Computed values

Sr(OH)2·H2O (space group Pmc21) | r2SCAN+rVV10 | hole eff. mass (c direction): 2.6 mₑ | hole effective mass along the a axis: 2.8 mₑ | m$_{h}$* along b: 42 mₑ